According to DFT (r2SCAN), an O atom (bonded to 1 In, 1 Ga and 2 Zn; 3.66 Å from the defect) at interstitial H (charge -1; as a hydroxyl; nearest metals Ga at 2.7 Å, In at 2.8 Å, In at 2.8 Å, Zn at 2.9 Å and In at 2.9 Å) in a-InGaZnO₄ (remark: not checked against measurements; a learned potential made the glass; it may ionize in a larger cell; metals trap two of the electrons, and in HSE06 such forms are almost never as stable as charge +1; without the cell's charged background, about 0.2 eV higher per unit of positive charge; with the core hole its sign may differ) has an initial-state contribution to the O 1s binding energy shift from the average over O atoms in the defect-free film of -0.12 eV and a change in the atom's initial-state O 1s binding energy on introducing the defect of -0.24 eV.
At the transition-state theory on rev-vdW-DF2//r2SCAN+rVV10 (no better than guessing on published processes) level, the initial uptake of MoCl5 after the inhibitor butylphosphonic acid (100 Pa; a full layer wherever it stays) on bare Mo(110) vs. AlN(0001) with every outermost Al atom capped, NH₂:NH₃ = 3:1 (gas-phase precursor at a pressure of 10 Pa) (remark: this method missed its lab check on sticking probabilities; first steps on ideal surfaces, not a film's selectivity; this approach missed its lab check on selectivity) shows a log10 of the uptake selectivity for Mo(110) over AlN (ratio of rates) at 250 °C of -37.4.
At the BEEF-vdW on rev-vdW-DF2 geometries level, an ordered monolayer of the carboxylic acid C5H10O2 (R-COOH → RCOO* + ½ H2, R = butyl) on clean Ta(110) (molecular coverage 5.21 nm⁻², 2 per periodic cell) (remark: not checked against measurements; a carboxylate has bent over, and binds through its carbon too) shows a SAM formation energy per molecule vs the unfunctionalized surface and gas-phase precursor (negative if exothermic) of -2.51 eV.
According to DFT (r2SCAN), arsenic on the silicon site paired with the hydrogen interstitial (As(Si)–Hᵢ) in low quartz (silicon(IV) oxide) (N↑ − N↓ equivalent to 0 μB at q = 0 and 1 μB at q = -1) (remark: it has rearranged away from the named sites; one charge is never the lowest (negative U); one vibration describes it poorly; such values missed their lab check) has a S_HR in charge state 0, from the geometry of charge state -1 of 89, a 1D effective phonon energy ħΩ, charge 0, 0/-1 CCD of 27 meV, a 1D effective phonon energy ħΩ, charge -1, 0/-1 CCD of 27 meV and a photoluminescence linewidth at 0 K for recombination of a valence-band hole with the defect in charge state -1 of 0.57 eV.
At the rev-vdW-DF2 level, MoO(OH)N* on the Mo/N-terminated β-Mo₂N(001) surface shows a sum of net atomic Bader charges over the adsorbate of -1.09 e, a change in work function due to adsorption of one adsorbate per 1.08 nm² of 0.44 eV and a largest harmonic frequency of the adsorbed species of 3691 1/cm.
According to harmonic transition-state theory on rev-vdW-DF2, Al(C₂H₅)₃I* + TiI₃* -> Al(C₂H₅)₂I* + Ti(C₂H₅)I₃* on γ-TiAl(110) with Al termination (remark: this method missed its lab check on barriers; the program warned about an electronic state; only an estimate, as no saddle converged) has a 200 °C forward rate constant per site at unit coverages, log10(k/s⁻¹) of 7.0, a 300 °C forward rate constant per site at unit coverages, log10(k/s⁻¹) of 7.6, a 400 °C forward rate constant per site at unit coverages, log10(k/s⁻¹) of 8.0 and a log10 of the backward rate constant in site⁻¹ s⁻¹ at 300 °C and unit coverages of 4.8.
According to rev-vdW-DF2, MoCl₅* dissociation to MoCl₄* + Cl* on H/Mo(110) with 5.3 H atoms/nm² (slab area 1.12 × 10⁻¹⁴ cm² per cell) (remark: this method missed its lab check on clean surfaces' barriers; further bonds break past the saddle) has an apparent activation energy relative to the gas-phase reactant of -6.39 eV.
At the hybrid DFT (HSE06) level, a substitutional zinc atom paired with a substitutional zinc atom (Zn(Si)–Zn(Si)) in diamond cubic elemental silicon (Fd-3m) (charge 0, spin 1, about D3d symmetry, nucleus: Si with 3 Si at 2.34 to 2.36 Å and 1 Zn at 2.38 Å, with the most spin, mean of 6 alike) (remark: the ground state is unsure; probably depends on the cell's size; the isotropic part lacks core polarization) shows an isotropic ²⁹Si hyperfine parameter A_iso of -16.3 MHz and a b(²⁹Si) (A∥ = a + 2b) of -8.02 MHz.
At the RPBE//r2SCAN+rVV10 level, the reaction 1/2 N2(g) → N(surface) on N-adsorbed Ru(0001) (θ = 1.3 N/nm², initially adsorbate-free surface) (periodic surface cell, 0.76 nm² in area) (remark: r2SCAN+rVV10 missed its lab check) shows an avg. reaction energy, zero to current coverage of -0.79 eV.
According to r2SCAN+rVV10, the band of the symmetric Si-C stretch of CH3 bonded to Si (one mode per cell) at the reacting site after the step O-H* + SiMe3(NMe2) → O-SiMe3* + HNMe2 on hydroxylated (-111) surface of monoclinic ZrO₂ with 4.5 bridging OH groups per nm² (computational cell 1.3 nm² in area) (remark: such values missed their lab check in r2SCAN+rVV10; the product may have lower forms) has a harmonic frequency of 620 1/cm and a harmonic frequency with H replaced by D of 550 1/cm.
According to r2SCAN with HSE06 band edges, silver on the silicon site (Ag(Si)) in sinoite (disilicon dinitride oxide) (remark: such peaks were too low in GaN) has a vertical emission energy for radiative electron capture by the -1 state of 2.97 eV.
According to DFT (r2SCAN), ZrCl (R-3m) (r2SCAN structure) (remark: without dispersion, so weakly bound layers or chains may lie too far apart; the lattice has imaginary phonons at 295 K in one or more functionals) has a product of bulk resistivity and electron mean free path for current along a, with constant mean free path of 71.4 ×10⁻¹⁶ Ω m², a (ρ₀λ)_c, constant mean free path of 3730 ×10⁻¹⁶ Ω m² and a ρ·λ (constant-MFP model, with ρ taken as 3/Tr σ) of 106 ×10⁻¹⁶ Ω m².
According to r2SCAN+rVV10//rev-vdW-DF2, the elementary step Al(CH₃)₃Br* + TiBr₃* → Al(CH₃)₂Br* + Ti(CH₃)Br₃* on Al-terminated Al₃Ti(110) (remark: this method puts whole depositions too far uphill; may include the slab's own magnetism; the program warned about an electronic state; an adsorbate has partly split) has a reaction energy with each species adsorbed separately of -0.56 eV.
According to RPBE on r2SCAN geometries, a vacancy of Ta in amorphous Ta40W35Si25 (mean over sites) (remark: not checked against measurements; a learned potential made the glass; only 2 sites gave a value; sites were chosen for an easy hop of the host's atom) has an energy of formation with respect to bulk Ta of 2.65 eV.
At the DFT (LDA) level, rutile TiO₂ with 1 N_O and 1 H_i per 16-f.u. cell (T = 0 K, single domain, strain fixed at the zero-stress geometry, most favorable configuration found, SG Cm, ideal rutile cell axes, a ≤ b) (remark: the same calculation in r2SCAN+rVV10 missed its lab check; the rutile cell can't hold a distortion that may lower it; undoped rutile TiO2 comes out much too soft) shows a smallest principal component of the static permittivity tensor of 119, a middle eigenvalue of the static dielectric tensor of 172 and a maximum static dielectric eigenvalue ε_max of 256.
At the DD-PBE0 level, interstitial hydrogen in amorphous indium zinc oxide (In:Zn = 2:1) (remark: a learned potential made the glass; not checked against measurements; in r2SCAN it would probably ionise first at some sites; a larger cell would probably lower r2SCAN's barrier at some sites) shows a standard deviation among sites of the lowest barrier to a single H jump between cations, q = -1 of 0.43 eV.